DFT results

## reaction Ti(CH3CH(CH3)O)2* + H* → Ti(CH3CH(CH3)O)* + CH3CH(CH3)OH* on N/Ti-terminated TiN(100)
RPBE//rev-vdW-DF2 results
remark: this method puts whole depositions too far uphill
surface reaction energy ΔE, each adsorbate in its own cell: 1.82 eV

## amorphous SiO2 with a methylated surface, used as a model of SiOCH, having 2.8 Si-CH3 and 1.4 OH per square nanometer, reaction Mo(MeCp)(CO)2(NO) → Mo(MeCp)(CO)(NO)* + CO (Mo(MeCp)(CO)2(NO) = dicarbonyl(methylcyclopentadienyl)(nitrosyl)molybdenum), in-plane cell area 1.45 nm²
ωB97M-V//r2SCAN+rVV10 results
remark: not checked against measurements; one patch of a glass that a learned potential made; the slab may have a lower form
energy of the separated products relative to the separated reactants: 0.72 eV

## SiF3N(CH3)2* → N(CH3)2* + SiF3* on the Si-terminated C49-TiSi2(021) surface (a < c < b)
optB88-vdW//rev-vdW-DF2 results
remark: not checked against measurements
surface reaction energy ΔE, each adsorbate in its own cell: -0.62 eV

## bare W(110) slab, reaction HfCp(NMe2)3 → C11H22HfN3* + H* (by C-H scission; HfCp(NMe2)3 = (cyclopentadienyl)tris(dimethylamido)hafnium) at a full inhibitor layer of butanal (bound by butanal → C4H7O* + ½ H2; 4.0 per nm²), in-plane cell area 1.48 nm²
r2SCAN+rVV10 results
remark: not checked against measurements; a product has no bond to the surface, and might desorb
energy of the adsorbed products relative to the separated reactants: -0.08 eV

## H atom transfer from adsorbed CH3CHCH to the Al-terminated RuAl(100) surface, leaving CH3CCH*
RPBE//rev-vdW-DF2 results
remark: not checked against measurements; the program warned about an electronic state
surface reaction energy ΔE, each adsorbate in its own cell: 0.44 eV

## Si40C44H60 model of a-SiC:H at 42 at% H, reaction Si-C + H2 → Si-H + H-C of one molecule with one Si-C bond, at one 1.94 Å bond picked for a low transition state, with the attacked Si bonded to 3 C and 1 Si, and the leaving C to 1 H and 3 Si at angles of 105°, 111° and 112° to the bond
r2SCAN+rVV10 results
remark: this method missed its lab check on reaction energies; the glass is a bond-switching model
energy of the product minus that of the free molecule plus the empty glass: -0.17 eV

## AlHCl_ad → AlH_ad + Cl_ad on Al-terminated γ-TiAl (110)
RPBE//rev-vdW-DF2 results
remark: this method puts whole depositions too far uphill
surface reaction energy ΔE, each adsorbate in its own cell: 0.27 eV

## decomposition of adsorbed CH3C(C)CHC(C)CH3 to adsorbed CH3C(C)CH and adsorbed CH3CC on Ru(0001) with 9.8 preadsorbed O atoms per nm², slab cell with a surface area of 1.02 nm²
optB88-vdW//rev-vdW-DF2 results
remark: not checked against measurements
surface reaction energy ΔE, each adsorbate in its own cell: 1.33 eV

## reaction SiH3OCH(CH2N(CH3)2)(CH3)* → dmap* + SiH3* on Ni/Si-terminated NiSi(010) (axes b < a < c), dmap: 1-dimethylamino-2-propoxide
RPBE//rev-vdW-DF2 results
remark: not checked against measurements; a pose with a barely broken bond is lower
surface reaction energy ΔE, each adsorbate in its own cell: -0.94 eV

## ZnF2(110) surface, ligand transfer F* + AlCl(CH3)2 → Cl* + AlF(CH3)2, which hands Cl to a top Zn atom (originally bonded to 5 F), 1.65 nm² slab cell
ωB97M-V//r2SCAN+rVV10 results
remark: not checked against measurements; the product has a lower form
net reaction energy including product desorption, relative to the separated reactants: 0.12 eV
energy of the desorbed gaseous product relative to its adsorbed state: 1.90 eV

## the reaction H2O* + Cl* → HCl* + OH* on Rh(111) precovered with 6.0 Cl per nm², 1.01 nm² cell
rev-vdW-DF2 results
remark: not checked against measurements
surface reaction energy ΔE, each adsorbate in its own cell: 1.27 eV

## decomposition of the PO adsorbate to O and P adatoms on iridium (111)
optB88-vdW//rev-vdW-DF2 results
remark: not checked against measurements
surface reaction energy ΔE, each adsorbate in its own cell: 0.30 eV

## F atom transfer from adsorbed SiF3I to the Si-terminated Mo3Si(110) surface, leaving SiF2I*
r2SCAN+rVV10//rev-vdW-DF2 results
remark: not checked against measurements
surface reaction energy ΔE, each adsorbate in its own cell: -0.79 eV

## the reaction Mo(NH3)F4* → MoF4* + NH3* on Mo/N-terminated β-Mo2N(001)
RPBE//rev-vdW-DF2 results
remark: this method puts whole depositions too far uphill; the program warned about an electronic state
surface reaction energy ΔE, each adsorbate in its own cell: 0.08 eV

## dissociation of adsorbed AlH2(N(CH3)2) into adsorbed AlH(N(CH3)2) and an adsorbed H atom on the Al/Rh-terminated (110) surface of RhAl
rev-vdW-DF2 results
remark: this method puts whole depositions too far uphill
surface reaction energy ΔE, each adsorbate in its own cell: -0.12 eV

## monoclinic ZrO2(-111), hydroxylated (4.5 bridging OH per nm²), reaction O-H* + hexyne → O-(hexyne·H)* (hexyne = 3-hexyne), in-plane cell area 1.33 nm²
optB88-vdW//r2SCAN+rVV10 results
remark: not checked against measurements
annealed-surface reaction energy, separated reactants to adsorbed products: -1.20 eV

## SiI2N(CH3)2* → N(CH3)2* + SiI2* on Si-terminated TaSi2(10-12)
RPBE//rev-vdW-DF2 results
remark: not checked against measurements
surface reaction energy ΔE, each adsorbate in its own cell: 0.09 eV

## reaction MoH2Cp2* → MoHCp2* + H* on Mo(111)
optB88-vdW//rev-vdW-DF2 results
remark: this method puts whole depositions too far uphill
surface reaction energy ΔE, each adsorbate in its own cell: -1.57 eV

## Al(C2H5)Br2(ads) → Al(C2H5)Br(ads) + Br(ads) on Al3Sc(111) with mixed Al/Sc termination
optB88-vdW//rev-vdW-DF2 results
remark: this method puts whole depositions too far uphill
surface reaction energy ΔE, each adsorbate in its own cell: -0.08 eV

## the reaction CoH* → Co* + H* on Co(0001)
r2SCAN+rVV10//rev-vdW-DF2 results
remark: this method puts whole depositions too far uphill
surface reaction energy ΔE, each adsorbate in its own cell: -0.34 eV

## amorphous Si2N2O with 1.7 NH2, 3.4 OH and 3.4 NH per nm², reaction NH2* + BuSH → SBu* + NH3 (BuSH = butanethiol), 1.18 nm² cell
rev-vdW-DF2//r2SCAN+rVV10 results
remark: not checked against measurements; its edge-sharing tetrahedra may be unusually reactive; one patch of a glass that a learned potential made; the gaseous product is hardly bound there; the slab has a lower form
energy of the adsorbed products relative to the separated reactants: -0.28 eV

## β-Si3N4(0001) covered with Cl (6.0 nm⁻²) and NH (6.0 nm⁻²), reaction aniline → NHPh* + H* (by N-H scission, opening one of the surface's Si-N bonds), in-plane cell area 1.50 nm²
optB88-vdW//r2SCAN+rVV10 results
remark: not checked against measurements
energy of the adsorbed products relative to the separated reactants: 0.84 eV

## reaction Co(CO)* → Co* + CO* on Si-terminated CoSi2(111) precovered with 8.1 O per nm², slab cell with a surface area of 1.12 nm²
rev-vdW-DF2 results
remark: this method puts whole depositions too far uphill; the surface itself rearranges; the layer rearranges into a lower form than its reference; an adsorbed state may be short-lived; the layer has a lower arrangement that the search missed; the search may have missed a lower arrangement of the layer; may include a further rebuilding of the surface
surface reaction energy ΔE, each adsorbate in its own cell: -0.14 eV

## SiH3CH3(ads) → CH3(ads) + SiH3(ads) on δ-Ni2Si(100) with Ni termination, axes b < a < c
optB88-vdW//rev-vdW-DF2 results
remark: not checked against measurements
surface reaction energy ΔE, each adsorbate in its own cell: 0.10 eV

## reaction Zn(C2H5)(dmap)* → Zn(dmap)* + C2H5* on Ni(111), dmap: 1-dimethylamino-2-propoxide
r2SCAN+rVV10//rev-vdW-DF2 results
remark: this method puts whole depositions too far uphill
surface reaction energy ΔE, each adsorbate in its own cell: -0.35 eV

## Pt (111) surface, no adsorbates, etch step ClF3(g) → ClF (on 1 Pt) + 2 F (each on 1 Pt) (ClF3 breaking its Cl-F bond), 1.07 nm² slab cell
r2SCAN+rVV10 results
remark: not checked against measurements; its electronic state is in doubt
reaction energy ΔEr from the isolated reactants to the product: -3.47 eV

## Al(CH3)3* dissociation into Al(CH3)2* and CH3* on the Al/Co-terminated CoAl(110) surface
r2SCAN+rVV10//rev-vdW-DF2 results
remark: this method puts whole depositions too far uphill; the slab's lower magnetic state isn't used
surface reaction energy ΔE, each adsorbate in its own cell: -0.49 eV

## bare Cu(111) slab, reaction AlMe2(OiPr) → AlMe(OiPr)* + Me* (AlMe2(OiPr) = isopropoxodimethylaluminium), in-plane cell area 0.88 nm²
RPBE//r2SCAN+rVV10 results
remark: not checked against measurements
energy of the adsorbed products relative to the separated reactants: 0.61 eV

## I atom transfer from adsorbed SiIN(CH3)2 to the Si-terminated NbSi2(10-12) surface, leaving SiN(CH3)2*
r2SCAN+rVV10//rev-vdW-DF2 results
remark: not checked against measurements
surface reaction energy ΔE, each adsorbate in its own cell: -0.51 eV

## a-TiO2 slab with 4.1 surface OH per nm², reaction MoOF4 → MoOF3* + F*, in-plane cell area 1.46 nm²
optB88-vdW//r2SCAN+rVV10 results
remark: not checked against measurements; one patch of a glass that a learned potential made
energy of the adsorbed products relative to the separated reactants: -1.25 eV

## scission of RhI2* into RhI* and I* on Si-terminated MnP-type RhSi(011) (cell axes ordered b < a < c)
rev-vdW-DF2 results
remark: this method puts whole depositions too far uphill
surface reaction energy ΔE, each adsorbate in its own cell: 0.29 eV

## H atom transfer from adsorbed (CH3)3CN to the Si-terminated Mo5Si3(110) surface, leaving CH3C(CH2)(CH3)N*
r2SCAN+rVV10//rev-vdW-DF2 results
remark: not checked against measurements
surface reaction energy ΔE, each adsorbate in its own cell: 0.02 eV